Calculated properties

| Formula | Space group | Case | Method | Remark | Result |
|---|---|---|---|---|---|
| orthorhombic WSSe | #58 | 2D form, 3-layer stack | r2SCAN+D3(BJ) | doubtful | electron band mass 0.56 m₀ |
| orthorhombic RbAgH₂Br₄ | #23 | - | ωB97X | - | theoretical widest DOS gap near the Fermi level EF 8.707 eV; theoretical energy separation between the highest filled and lowest empty states 8.707 eV |
| PdAl | P213 | - | DFT (r2SCAN) | - | cell volume per atom 14.4 Å³ per atom |
| cubic VCr₂Mn | #216 | (110) surface, 10.0 Å thick film | rMS-RPBEl | doubtful: the run may have ended in a false, metastable or unconverged electronic or spin state | net magnetic moment μ 0.89 μB/atom |
| hexagonal PdCu₃Ga₃ | #176 | (0001) surface, 4.2 Å thick film | DFT (r2SCAN) | - | surface energy 1.04 J/m² |
| TiTa₂W₈ | - | slab model of the (001) surface, with a thickness of about 14 Å, orientation given in the ordered crystal's own axes | hybrid DFT (HSE06) | - | E_vac − EF 3.94 eV |
| PdAuBi4 | P21/c | (001) surface, 10.2 Å film | hybrid DFT (HSE06) | - | E_vac − EF 4.02 eV |
| tetragonal K₂MgGeS₄ | #121 | - | WC | - | theoretical E_gap 2.93 eV |
| tetragonal TaNb₂Mo₅ | #139 | (100) surface, 11.2 Å thick film | hybrid DFT (HSE06) | - | average DOS within approximately ±0.2 eV of the Fermi level 0.602 states/eV per atom |
| CsRbOsO4 | I-4 | (100) surface, 16.6 Å film | DFT (PBEsol) | - | ionisation energy 4.47 eV |
| hexagonal LaZnAsN | #186 | (112̄0) surface, 8.0 Å thick film | hybrid DFT (HSE06) | - | E_vac − EF 4.25 eV |
| orthorhombic CrCo | #51 | - | r2SCAN-L | doubtful: it includes the strain energy of another functional's geometry | formation energy from the elements 0.14 eV per atom |
| monoclinic BaIrO₃ | #15 | - | hybrid DFT (HSE06) | doubtful: it includes the strain energy of another functional's geometry | formation energy from the elements -1.56 eV per atom |
| tetragonal Pd₄NiPt₄ | #139 | - | DFT-LDA | - | net magnetic moment μ 0.20 μB/atom |
| monoclinic MgTi₅Ni₆ | #12 | Ta on the Ti site (Ta(Ti)) (site 2 of 3), 1 out of 10 | rVV10 | doubtful: it includes the strain energy of another functional's geometry | energy of substitution 0.67 eV |
| triclinic Hf₃Zr₄CN₆ | #1 | O on the N site (O(N)) (site 1 of 6), 1 out of 12 | DFT (r2SCAN) | - | energy of substitution -1.16 eV |
| Y2C3N6 | C2/m | Mn substituting for Y, 1 in 6 | DFT (PBEsol) | - | net spin magnetization integrated over the cell 4 μB; highest spin magnetic moment among all atomic sites 3.471 μB |
| Ca₃RhIn₃Ge₂ | - | slab model of the (101̄0) surface, slab thickness of about 13 Å, indexed in the ordered cell, Ca atoms nearest the surface replaced with Sr | hybrid DFT (HSE06) | - | theoretical E_gap 0.00 eV |
| monoclinic ZrTi₂Nb₆ | #12 | (110) surface, 8.3 Å thick film | HSE12s+SOC | doubtful: it includes the strain energy of another functional's geometry | surface energy 2.31 J/m² |
| hexagonal Sc₆FeSe₂ | #189 | - | DFT (r2SCAN) | - | cell volume per atom 19.5 Å³ per atom |
| orthorhombic NaAlF₄ | #63 | (110) surface, 7.1 Å thick film | DFT (r2SCAN) | - | conduction band minimum below the vacuum level 1.32 eV |
| Heusler UNi₂Sn | - | - | DFT (PBEsol) | - | average DOS within approximately ±0.4 eV of the Fermi level 1.664 states/eV per atom |
| Co2Pt2Ni3 | R-3m | (11-20) surface, 3.9 Å film | DFT (PBEsol) | - | E_vac − EF 4.95 eV |
| PdNiAu6 | I4/mmm | (100) surface, 10.1 Å film | HISS | - | theoretical E_gap 0.00 eV |